At the PBEsol on HSE06 geometries level, a Si-on-C antisite defect neighboring a vanadium dopant on a Si site in 4H-SiC (4H polytype, charge 0, spin 1/2, on the quasi-cubic site of C and the quasi-cubic site of Si, about C1 symmetry, nucleus: C with 3 Si at 1.85 to 1.86 Å and 1 V at 1.97 Å, 1.97 Å from the atom with the most spin) shows an A_iso(¹³C) of -10.2 MHz, an anisotropic ¹³C HFC A_aniso (A∥ = A_iso + 2A_aniso) of 2.42 MHz and a site spin magnetisation (Voronoi-cell integration) of 0.017 electrons.
At the r2SCAN on HSE06 geometries level, Be at a substitutional site neighboring Mg at a substitutional site in diamond (C) (charge +1, spin 1/2, about Cs symmetry, nucleus: C with 4 C at 1.53 to 1.55 Å, 2.37 Å from the atom with the most spin, mean of 2 alike) (remark: in a test radical the isotropic part was over 25% off the all-electron value) shows an A_iso(¹³C) of 22.7 MHz and an anisotropic ¹³C HFC A_aniso (A∥ = A_iso + 2A_aniso) of 4.41 MHz.